Computed values

## SrPS4 (P-1)
PBEsol results
S-wave velocity of the polycrystalline material: 1.714 km/s
Debye temperature from elastic constants: 197.7 K

## Mn2Bi3 (R-3c), (0001) face, 8.7 Å thick film
HSE06 results
calculated bandgap energy: 0.00 eV

## BaZrIr (P4/nmm), (100) face, 11.7 Å thick film
vdW-DF3-opt1 results
remark: doubtful: it includes the strain energy of another functional's geometry
surface energy σ: 1.17 J/m2

## WSi2C3 (Imm2)
r2SCAN results
density of states within about 0.2 eV of the Fermi energy: 0.373 states/eV per atom

## Al7P3As4 (P1), Sb_As (site 4 of 4), 1 out of 8
HSE06 results
calculated largest Eg near the Fermi energy: 1.878 eV
calculated highest occupied to lowest unoccupied eigenvalue gap: 1.878 eV

## Sr3Cu3Zn8 (Immm), Al_Zn (4-fold site), with 12.5% aluminum
PBEsol results
density of states within about 0.4 eV of the Fermi energy: 0.437 states/eV per atom

## Fe5WSi4 (P4/mmm), (110) face, 3.8 Å thick film
PBEsol results
maximum atom-resolved spin moment: 2.163 Bohr magnetons

## NbNiB2 (Pnma), (001) face, 4.1 Å thick film
PBEsol results
surface energy σ: 3.23 J/m2

## Ca4Zn3In (I4/mmm), (100) face, 10.4 Å thick film
r2SCAN results
avg. NN distance rNN: 3.069 Å
z_max − z_min of the slab's atomic positions: 8.183 Å
separation of the closest pair of atoms: 3.010 Å

## Au14ZnIn (P4/mmm), Pd_Au (site 2 of 5), 1 out of 28
HSE06 results
remark: doubtful: it includes the strain energy of another functional's geometry
substitution energy: -0.41 eV

## IrCo2Ni (I-4m2), V_Ir^×, 32-atom simulation cell, with respect to the elemental phases
r2SCAN results
formation enthalpy: 2.04 eV

## LaPd5Al2 (I4/mmm), (100) face, 6.2 Å thick film
r2SCAN results
WF: 3.92 eV